Computed values

compound & case & method & remark & result \\
\hline
O incorporated interstitially just under the mixed Al–Sc termination of Al₃Sc(111) & the most weakly bound atom of an adsorbed layer of 10.3 O atoms/nm² (9 per cell), with the others left on the surface, most stable site 2.15 to 4.3 Å deep & rev-vdW-DF2 & the layer reconstructs the surface, and other reconstructions may be lower & height h of O above the top atoms of the bare surface -3.04 Å; nearest-neighbor O–Al distance 1.85 Å; nearest-neighbor O–Sc distance 2.20 Å; distance between O and its nearest O neighbour in the adsorbed layer 4.15 Å; net charge on oxygen (Bader partitioning) -1.79 e \\
Si-terminated NiSi₂(111) with one Si atom in the surface plane replaced by O & O relaxes off the site & rev-vdW-DF2 & - & height h of O above the top atoms of the bare surface -0.37 Å; off-center displacement of O 1.04 Å; nearest-neighbor O–Si distance 1.66 Å; nearest-neighbor O–Ni distance 2.04 Å; net charge on oxygen (Bader partitioning) -1.32 e; greatest distance moved by a host atom 0.12 Å \\
O in place of one Ni atom in the top plane of the ferromagnetic Ni(111) surface & O relaxes off the site & rev-vdW-DF2 & metastable, as the impurity lies lower away from the site & height h of O above the top atoms of the bare surface 0.70 Å; off-center displacement of O 1.28 Å; nearest-neighbor O–Ni distance 1.79 Å; net charge on oxygen (Bader partitioning) -0.86 e; change in the slab's magnetic moment -0.4 μB; greatest distance moved by a host atom 0.38 Å \\
single O_Ru defect on a site 3.9 Å under the stepped (10-15) surface of Ru & O relaxes off the site & rev-vdW-DF2 & - & height h of O above the top atoms of the bare surface -4.81 Å; off-center displacement of O 0.98 Å; nearest-neighbor O–Ru distance 1.99 Å; net charge on oxygen (Bader partitioning) -0.83 e; greatest distance moved by a host atom 0.06 Å \\
O substituting for one Si atom at a depth of 0.5 Å in Si/Ti-terminated C54-TiSi₂(131) & axes a < b < c, O relaxes off the site & rev-vdW-DF2 & - & height h of O above the top atoms of the bare surface 0.80 Å; off-center displacement of O 2.23 Å; nearest-neighbor O–Si distance 1.68 Å; nearest-neighbor O–Ti distance 1.87 Å; net charge on oxygen (Bader partitioning) -1.38 e; greatest distance moved by a host atom 0.55 Å \\
interstitial O in the Ir(111) subsurface & the most weakly bound atom of an adsorbed layer of 10.3 O atoms/nm² (6 per cell), with the others left on the surface, most stable site 2.15 to 4.3 Å deep & rev-vdW-DF2 & - & height h of O above the top atoms of the bare surface -3.66 Å; nearest-neighbor O–Ir distance 1.95 Å; distance between O and its nearest O neighbour in the adsorbed layer 5.28 Å; net charge on oxygen (Bader partitioning) -0.85 e \\
O incorporated interstitially just under the mixed Al–Co termination of CoAl(110) & the most weakly bound atom of an adsorbed layer of 10.3 O atoms/nm² (7 per cell), with the others left on the surface, most stable site 2.15 to 4.3 Å deep & rev-vdW-DF2 & magnetic, but relaxed without spin & height h of O above the top atoms of the bare surface -2.28 Å; nearest-neighbor O–Co distance 1.86 Å; nearest-neighbor O–Al distance 1.89 Å; distance between O and its nearest O neighbour in the adsorbed layer 3.79 Å; net charge on oxygen (Bader partitioning) -1.54 e \\